## Pb2Si2Ge3C in Fmm2
WC results
remark: doubtful: it includes the strain energy of another functional's geometry
ΔHf: 0.43 eV atom⁻¹

## InSc3Al2N6 in #8
PBEsol results
ρ_calc: 4.377 g/cc
average nearest-neighbor distance ⟨dNN⟩: 2.028 Å
a-axis length: 10.83 Å
lattice constant b: 3.544 Å
lattice parameter c: 7.665 Å
β (conventional cell): 90.24 °

## polar orthorhombic hafnia in #29
PBE+D3(BJ) results
ΔHf: -3.51 eV atom⁻¹
experiment: HfO2 (hafnia): formation enthalpy = -1113 kJ/mol (298.15 K)

## CdCrSi in C2
SCAN results
average DOS within approximately ±0.2 eV of the Fermi level: 0.525 states/eV per atom
spin polarisation in the vicinity of the Fermi level: 5.90 %
largest on-site spin moment: 1.810 μ_B